First-principles data

According to DFT (PBEsol), the Nb_V defect in trigonal O6UV2 [P-31m] (16.7% Nb doping) has a M_tot per cell of 12 μB and a largest local magnetic moment (spin contribution) of 1.160 μB.
According to r2SCAN meta-GGA, the Rh_Si defect in C-type Lu2O7Si2 (25% Rh doping) has a M_tot per cell of 1 μB and a largest local magnetic moment (spin contribution) of 0.496 μB.
At the AM05+U level, the Cd_Ni defect in Ni2O4Si spinel (1 out of 8) shows a M_tot per cell of 14 μB and a largest local magnetic moment (spin contribution) of 1.774 μB.
At the r2SCAN+rVV10 level, the Nb_V defect in monoclinic O5VY2 [C2/c] (1 out of 4) shows a M_tot per cell of 4 μB and a largest local magnetic moment (spin contribution) of 1.458 μB.
According to DFT (PBEsol), the V_O^0 defect (site 1 of 3) in orthorhombic FeO4S [Pmn21] (24-site supercell) (remark: not the ground state) has a M_tot per cell of 16 μB and a largest local magnetic moment (spin contribution) of 3.491 μB.
According to DFT (PBEsol), the As_Se defect (site 3 of 3) in monoclinic ordered KTe0.5Se1.5 [P21/c] (1 out of 12) (remark: doubtful) has a M_tot per cell of 0.500 μB and a largest local magnetic moment (spin contribution) of 0.117 μB.
At the r2SCAN meta-GGA level, the V_Sr^0 defect in cubic CaSiSr [F-43m] (24-site supercell) shows a M_tot per cell of 2 μB and a largest local magnetic moment (spin contribution) of 0.111 μB.
According to HSE06 hybrid DFT, the Pd_In defect in cubic Ba2InO6Re [Fm-3m] (1 out of 4) has a M_tot per cell of 5 μB and a largest local magnetic moment (spin contribution) of 1.147 μB.